Simulation summary

crystal & symmetry & system & functional & index of refraction of the film at 380 nm & extinction coefficient k of the film at 380 nm \\
\hline
Sr3In4Ga2As6 & P63mc & gap: HSE06, wavelength: 380, period: 104, width: 31, height: 156 & r2SCAN with the gap of HSE06, with independent particles & 4.19 & 2.27 \\